Calculated properties

PBEsol on rescaled r2SCAN geometries predicts that the Mg-C pair (Mg on Ru's site and interstitial C) in Ru (space group P63/mmc) (96-site supercell) (remark: not checked against measurements; the interaction reaches far, so further shells and periodic images may matter; only an order of magnitude, with no vibrational entropy) has a log10 of the equilibrium pairing constant (the pairs' concentration over the product of the lone atoms', all per host atom, in dilute solution at 100 °C) of 5.1 and a log10 of the equilibrium pairing constant (the pairs' concentration over the product of the lone atoms', all per host atom, in dilute solution at 400 °C) of 3.3.